crystal  space group  method  result
Hg9(BO3)2  R-3  DFT-PBEsol  calculated smallest valence-to-conduction band separation at the same k-point 1.79 eV
KLiBeH4  P6_3  hybrid DFT (HSE06)  calculated VBM–CBM gap 6.40 eV
Rb3PSe4  R3c  DFT (r2SCAN)  calculated smallest valence-to-conduction band separation at the same k-point 2.17 eV
ScTeCl  C2/m  r2SCAN+rVV10  splitting between the top two valence bands at the VBM 0.45 eV; minimum energy separation to the next conduction band for states near the CBM 0.05 eV; smallest separation ΔE_min to the next band for near-edge hole states 0.28 eV; hole effective mass along the lightest in-plane direction 0.26 m_0; hole mass anisotropy ratio m*_max/m*_min in the layer plane 5.1